Computed values

Crystal & System & Method & Remark & Result \\
\hline
an O vacancy with added F near the interface of SiO2 on relaxed Si0.5Ge0.5(001) & 0.0 Å into the amorphous SiO2 from interface 1 & r²SCAN & one site in one model; not checked against measurements & E$_{bind}$(F) (relative to the isolated atom, ε$_{F}$ at the VBM of Si$_{0.5}$Ge$_{0.5}$, positive if exothermic) 4.18 eV \\
N vacancy with added F near the Al$_{2}$O$_{3}$/GaN(0001) interface & Al$_{2}$O$_{3}$/GaN interface 1, gallium-polar (0001) orientation of the GaN, 4.1 Å into the GaN & HSE06 & one site in one model; not checked against measurements & F binding energy at fixed charge state q = +2 (free-atom reference, positive = bound) 6.23 eV; F binding energy at fixed charge state q = +1 (free-atom reference, positive = bound) 3.91 eV; F binding energy at fixed charge state q = 0 (free-atom reference, positive = bound) 4.46 eV; E$_{bind}$(F) (relative to the isolated atom, ε$_{F}$ at the VBM of GaN, positive if exothermic) 5.70 eV; binding energy relative to an isolated F atom with the Fermi level at midgap of GaN (positive = bound) 5.07 eV; energy gain on capture of a neutral F atom from vacuum (Fermi level at the GaN conduction-band minimum, positive if exothermic) 4.27 eV \\
V_O + F near the interface of a-HfO$_{2}$ on a-Al$_{2}$O$_{3}$ & depth in a-Al$_{2}$O$_{3}$ = 0.1 Å, relative to interface 1 & HSE06 & one site in one model; a nearby site is lower; a lower state of another sort isn't counted; includes a wider rearrangement of the stack; not checked against measurements & F binding energy at fixed charge state q = +1 (free-atom reference, positive = bound) 7.10 eV \\
nitrogen dangling bond with three Ga neighbours plus an added F atom, near the interface of SiO$_{2}$ grown on the polar faces of GaN & SiO$_{2}$/GaN interface 2, nitrogen-polar (000-1) orientation of the GaN, 1.1 Å into the GaN & HISS & one site in one model; the site was built around H, so may be tight; a lower structure may be missing; the passivant doesn't stay bonded at the defect; the defect moves or rebonds away from this site; not checked against measurements & F binding energy at fixed charge state q = -1 (free-atom reference, positive = bound) 1.82 eV; energy gain on capture of a neutral F atom from vacuum (Fermi level at the GaN conduction-band minimum, positive if exothermic) 3.22 eV \\
O vacancy with added F near the Al$_{2}$O$_{3}$/4H-SiC(0001) interface & a-Al$_{2}$O$_{3}$, 0.8 Å from interface 1 with the Si-terminated (0001) face of 4H-SiC & HSE06 & one site in one model; includes a wider rearrangement of the stack; not checked against measurements & F binding energy at fixed charge state q = 0 (free-atom reference, positive = bound) 4.09 eV; F binding energy E$_{b}$ (free-atom reference, positive if bound, E$_{F}$ at 4H-SiC midgap) 6.16 eV; fluorine binding energy referenced to the isolated atom in the n-type limit (Fermi energy at the CBM of 4H-SiC, positive if favorable) 4.97 eV \\